Computed values

* P63mc 4H-SiC with 6.25% Mn occupancy of the Si sublattice (3.0×10²¹ cm⁻³), periodic supercell, dopant charge state q = 0, k site next to 4 C, undoped r2SCAN cell parameters, site point group 3m, SOC not included: r²SCAN (remark: not checked against measurements; another form is close in energy, and other methods may prefer it) calculated ⟨E_IB⟩ − E_V of the lowest majority-spin gap impurity band 1.04 eV, calculated onset of the lowest majority-spin impurity band in the gap relative to E_VBM 0.55 eV, calculated upper band edge of the lowest majority-channel dopant band within the bandgap, referenced to the VBM 1.58 eV, electron filling of the lowest-lying majority-spin impurity band within the bandgap 94 %, fraction on Mn of the lowest majority-spin impurity band in the gap 58 %, Mn-neighbor weight of the lowest impurity band in the majority-spin gap 22 %
* rhombohedral InGaZnO4 (R3m) with Mn substituting for 11.1% of the Zn (1.4×10²¹ dopants per cm³), Ga/Zn layer-ordered crystal, periodic neutral dopants, pristine r2SCAN cell, no SOC: TASK on r2SCAN geometries (remark: not checked against measurements; the valence band edge is ill-defined) calculated ⟨E_IB⟩ − E_V of the lowest majority-spin gap impurity band 0.27 eV, calculated onset of the lowest majority-spin impurity band in the gap relative to E_VBM 0.24 eV, calculated upper band edge of the lowest majority-channel dopant band within the bandgap, referenced to the VBM 0.30 eV, electron filling of the lowest-lying majority-spin impurity band within the bandgap 100 %, fraction on Mn of the lowest majority-spin impurity band in the gap 68 %, Mn-neighbor weight of the lowest impurity band in the majority-spin gap 17 %
* AlN (P63mc) with Te on 6.25% of the N sites (3.0×10²¹ cm⁻³), periodic array of neutral dopants, at the undoped r2SCAN lattice, no spin-orbit coupling: TASK on r2SCAN geometries (remark: not checked against measurements; the structure may be peculiar to so small a cell) calculated ⟨E_IB⟩ − E_V of the lowest majority-spin gap impurity band 0.27 eV, calculated onset of the lowest majority-spin impurity band in the gap relative to E_VBM -0.11 eV, calculated upper band edge of the lowest majority-channel dopant band within the bandgap, referenced to the VBM 1.38 eV, electron filling of the lowest-lying majority-spin impurity band within the bandgap 100 %, fraction on Te of the lowest majority-spin impurity band in the gap 43 %, Te-neighbor weight of the lowest impurity band in the majority-spin gap 8 %
* cubic SiC (3C, F-43m) with 3.12% of the carbon atoms replaced by thallium (1.5×10²¹ cm⁻³), periodic dopants in charge state q = 0, undoped lattice parameters from r2SCAN, w/o SOC: LAK on r2SCAN geometries (remark: not checked against measurements) calculated ⟨E_IB⟩ − E_V of the lowest majority-spin gap impurity band 1.45 eV, calculated onset of the lowest majority-spin impurity band in the gap relative to E_VBM 1.30 eV, calculated upper band edge of the lowest majority-channel dopant band within the bandgap, referenced to the VBM 1.89 eV, electron filling of the lowest-lying majority-spin impurity band within the bandgap 100 %, fraction on Tl of the lowest majority-spin impurity band in the gap 31 %, Tl-neighbor weight of the lowest impurity band in the majority-spin gap 26 %
* orthorhombic Pmc2₁ MgZnO2 with Sb at 2.6×10²¹ cm⁻³ on 12.5% of Zn sites, ordered-alloy crystal, periodically repeated neutral dopant, fixed undoped r2SCAN cell, mirror-only (m) site, no spin–orbit coupling: HSE06 on r2SCAN geometries (remark: not checked against measurements; the host is distorted throughout the cell; another form is close in energy, and other methods may prefer it) calculated ⟨E_IB⟩ − E_V of the lowest majority-spin gap impurity band 1.32 eV, calculated onset of the lowest majority-spin impurity band in the gap relative to E_VBM 0.98 eV, calculated upper band edge of the lowest majority-channel dopant band within the bandgap, referenced to the VBM 1.39 eV, electron filling of the lowest-lying majority-spin impurity band within the bandgap 100 %, fraction on Sb of the lowest majority-spin impurity band in the gap 26 %, Sb-neighbor weight of the lowest impurity band in the majority-spin gap 61 %
* Zn2SnO4 (P4122) with 12.5% of the Zn sites occupied by Ta (3.1×10²¹ cm⁻³), ordered array of neutral impurities, 6 nearest-neighbor O, pure host's r2SCAN lattice, local symmetry 1, spin-orbit coupling neglected: HSE06 on r2SCAN geometries (remark: not checked against measurements) calculated ⟨E_IB⟩ − E_V of the lowest majority-spin gap impurity band 0.19 eV, calculated onset of the lowest majority-spin impurity band in the gap relative to E_VBM 0.06 eV, calculated upper band edge of the lowest majority-channel dopant band within the bandgap, referenced to the VBM 0.29 eV, electron filling of the lowest-lying majority-spin impurity band within the bandgap 100 %, fraction on Ta of the lowest majority-spin impurity band in the gap 1 %, Ta-neighbor weight of the lowest impurity band in the majority-spin gap 14 %